First-principles data

Fe interstitial migration in monoclinic ZrO₂ (No. 14) (path: the lowest for long-range travel within one plane, charge 0) was studied in r2SCAN meta-GGA (remark: the supercell may bias an open shell's anisotropy; not checked against measurements), where its rate of change of the diffusion barrier with equibiaxial tensile strain in the (001) plane equals -79 meV/% and its change in migration barrier per unit tensile strain, uniaxial stress along [100] equals -20 meV/%.
Mn interstitial migration in B1 MgO (path: the lowest for long-range travel, charge +2) was studied in r2SCAN meta-GGA (remark: a rival form or path lies close; the supercell may bias an open shell's anisotropy; not checked against measurements), where its rate of change of the diffusion barrier with equibiaxial tensile strain in the (001) plane, lowest value over orientations equals -301 meV/%, its strain derivative of the migration barrier for biaxial strain in the (001) plane (tensile positive), maximum over orientations equals 145 meV/%, its lowest (signed) strain coefficient of the migration energy among orientations, under uniaxial tension along [110] equals -155 meV/% and its highest change in migration barrier per unit tensile strain over all orientations, uniaxial stress along [110] equals 69 meV/%.
Ti migration by the interstitial mechanism in cubic Y2O3 (Ia-3) (path: the lowest for long-range travel, charge +2) was studied in HSE06 hybrid DFT (remark: the supercell may bias an open shell's anisotropy; not checked against measurements), where its rate of change of the diffusion barrier with equibiaxial tensile strain in the (001) plane, lowest value over orientations equals -95 meV/%, its strain derivative of the migration barrier for biaxial strain in the (001) plane (tensile positive), maximum over orientations equals 19 meV/%, its lowest (signed) strain coefficient of the migration energy among orientations, under uniaxial tension along [110] equals -98 meV/% and its highest change in migration barrier per unit tensile strain over all orientations, uniaxial stress along [110] equals 71 meV/%.